Simulation summary

r²SCAN gives a Ga atom (bonded to 4 O; 3.88 Å from the defect) at an O vacancy (charge +2; the missing O was bonded to 1 In and 2 Ga; nearest metals In at 2.1 Å, Ga at 2.6 Å, Ga at 2.6 Å, In at 3.3 Å and Zn at 3.4 Å) in low-density a-InGaZnO4 model with ρ = 5.53 g·cm⁻³ (remark: such values missed their lab check; a learned potential made the glass) a C_Q(⁷¹Ga) of 14.6 MHz and a ηQ of 0.59.